First-principles data

Compound, Symmetry, System, Method, Remark, Result
ZrHf3O8, Cm, -, PW91, doubtful: it includes the strain energy of another functional's geometry, energy of formation -3.58 eV/atom
Na2H4NiSe2O10, P-1, -, mBJ, -, net moment 0.11 μB/atom
YAlGa2N4, R3m, on the lattice of YScGa2N4, optB88-vdW, -, hole mass (harmonic mean over directions) 0.522 m_e
AsSbSTe2, R3m, at 3 GPa, GW (G0W0@PBE), "doubtful: the step to a band edge, which was taken from another method's bands, may not hold here", theoretical smallest direct gap 0.202 eV